[r²SCAN-D4//ωB97X-D3(BJ)] removal of PH3 from gaseous SnCl4(PH3) to leave SnCl4 (remark: not checked against measurements): bond strength (BDE, 0 K) = 0.13 eV